DFT results

formula	case	functional	remark	result
bare Mo(110)	C atom (in C5H5Co; bonded to H, 2 C and Co; one of 5 alike) of the adsorbed product of the step CoCp2 → Co(C5H5)* + C5H5*, coverage 0.89 per nm²	r2SCAN ΔSCF on r2SCAN+rVV10 geometries	not checked against measurements; the product may have lower forms	E<sub>B</sub>(C 1s) + Φ(adsorbate-free surface) − E<sub>B</sub>(C 1s of C bonded to 4 H in gas-phase CH<sub>4</sub>) -1.64 eV; carbon 1s chemical shift (initial-state part, relative to carbon bonded to 4 H in CH<sub>4</sub> vapour, after adding the work function of the surface without adsorbates) 2.12 eV; final-state (FS) term of the C 1s CLS (ref. C bound to 4 H in CH<sub>4</sub> gas, adsorbate-free surface WF added) -3.76 eV
the aqueous cleavage of the Si-Ge bond of SiH2F-GeH3 (a cluster model of SiGe) by F⁻	3 further explicit waters, etchant at 1 mol/L, associative path	ωB97M-V/SMD//B3LYP-D4	this method missed its lab check; ωB97M-V's barriers for Ge and SiGe are far above those from measured etch rates	gas-phase electronic contribution to the activation free energy at 25 °C 33.0 kJ/mol; continuum solvation contribution to the Gibbs energy of activation at 25 °C 12.2 kJ/mol; zero-point correction to the Gibbs free energy barrier at 25 °C -8.1 kJ/mol; ΔH‡_thermal (25 °C, excl. ZPE) 0.7 kJ/mol; contribution of the entropy of activation to ΔG‡ at 25 °C (−TΔS‡) -3.6 kJ/mol